## InScO₃ (space group R3c)
DFT (PBEsol) results
electron band mass: 0.39 mₑ

## FeCo (space group Cmmm)
RPBE results
magnetic moment: 2.19 μB/atom
measured: FeCo (CsCl type (B2), Pm-3m): saturation moment per atom = 2.35 μB (atomically ordered)